Computed values

Q: What does DFT (PBEsol) give for the band of the Si-H stretch of SiH bonded to three Si (2 modes per cell) at the reacting site after the step N-H* + MoO2Cl2 → N-MoO2Cl* + HCl on NH2/H-terminated Si(100)-(2×1) (one of each per dimer, all NH2 on the same side of the dimer row) (1.2 nm² supercell) (remark: the product may have lower forms)?
A: The mean length of the bonds involved in the stretch is 1.507 Å.